1. α-Bi2Se3, F replacing Se, Wyckoff position 6c, coordinated by 3 Bi at an average distance of 2.85 Å: DD-RSH-CAM nearest-neighbour F–Bi distance, charge state +1 2.49 Å, F dopant offset from the lattice site at q = +1 0.91 Å